First-principles data

At the PBEsol+SOC level, Sn2Pd4YLa [P-6m2] shows a Tc with μ* = 0.10 of 0.51 K and a Tc with μ* = 0.16 of 0.00 K.
At the PBEsol+SOC level, Ga2NiHf6 [P-62m] shows a Tc with μ* = 0.10 of 4.3 K and a Tc with μ* = 0.16 of 2.5 K.
At the PBEsol+SOC level, CrB-type TaB shows a Tc with μ* = 0.10 of 0.00 K and a Tc with μ* = 0.16 of 0.00 K.
According to DFT-r2SCAN, InAu3Pd4 [I4/mmm] has a Tc with μ* = 0.10 of 0.00 K and a Tc with μ* = 0.16 of 0.00 K.
At the PBEsol+SOC level, Zr5AlSn3 [P63/mcm] shows a Tc with μ* = 0.10 of 0.90 K and a Tc with μ* = 0.16 of 0.17 K.
At the DFT-r2SCAN level, Ni12Ca2P7 [P-6] shows a Tc with μ* = 0.10 of 2.4 K and a Tc with μ* = 0.16 of 0.75 K.
According to PBEsol+SOC, Bi2Zr6P [P-62m] has a Tc with μ* = 0.10 of 4.0 K and a Tc with μ* = 0.16 of 1.8 K.
At the DFT-r2SCAN level, Zr4BN3 [Pm-3m] shows a Tc with μ* = 0.10 of 7.8 K and a Tc with μ* = 0.16 of 3.4 K.
At the DFT-r2SCAN level, ZnAgPd2 [P4/mmm] shows a Tc with μ* = 0.10 of 0.00 K and a Tc with μ* = 0.16 of 0.00 K.
According to PBEsol+SOC, famatinite Cu3SbS4 [I-42m] has a Tc with μ* = 0.10 of 0.00 K and a Tc with μ* = 0.16 of 0.00 K.
According to PBEsol+SOC, CoTa4P [P4/mcc] has a Tc with μ* = 0.10 of 0.00 K and a Tc with μ* = 0.16 of 0.00 K.
According to DFT-r2SCAN, Sc2Se [Cmcm] has a Tc with μ* = 0.10 of 0.00 K and a Tc with μ* = 0.16 of 0.00 K.
According to DFT-r2SCAN, YMgAg [P-62m] has a Tc with μ* = 0.10 of 0.58 K and a Tc with μ* = 0.16 of 0.00 K.
At the PBEsol+SOC level, Hf [P63/mmc] shows a Tc with μ* = 0.10 of 7.0 K and a Tc with μ* = 0.16 of 4.5 K.
At the DFT-r2SCAN level, Nb2LiO5 [Cmcm] shows a Tc with μ* = 0.10 of 0.00 K and a Tc with μ* = 0.16 of 0.00 K.
At the DFT-r2SCAN level, Sc2MgGa2 [P4/mbm] shows a Tc with μ* = 0.10 of 0.88 K and a Tc with μ* = 0.16 of 0.13 K.
According to DFT-r2SCAN, Zr3ZnO [Cmcm] has a Tc with μ* = 0.10 of 2.3 K and a Tc with μ* = 0.16 of 0.69 K.
At the DFT-r2SCAN level, D024 Pd3Ti shows a Tc with μ* = 0.10 of 0.00 K and a Tc with μ* = 0.16 of 0.00 K.
According to PBEsol+SOC, HfY3N4 [Cmmm] has a Tc with μ* = 0.10 of 0.28 K and a Tc with μ* = 0.16 of 0.00 K.
At the DFT-r2SCAN level, Hf3Ge2 [P4/mbm] shows a Tc with μ* = 0.10 of 1.5 K and a Tc with μ* = 0.16 of 0.39 K.
According to DFT-r2SCAN, Al5CuPdLa [Imm2] has a Tc with μ* = 0.10 of 0.39 K and a Tc with μ* = 0.16 of 0.00 K.
According to DFT-r2SCAN, Ni16La7 [I-42m] has a Tc with μ* = 0.10 of 0.57 K and a Tc with μ* = 0.16 of 0.00 K.
At the PBEsol+SOC level, Sn2Ru [I4/mcm] shows a Tc with μ* = 0.10 of 2.7 K and a Tc with μ* = 0.16 of 1.1 K.
According to PBEsol+SOC, Ir2LaGeSi [I4mm] has a Tc with μ* = 0.10 of 0.00 K and a Tc with μ* = 0.16 of 0.00 K.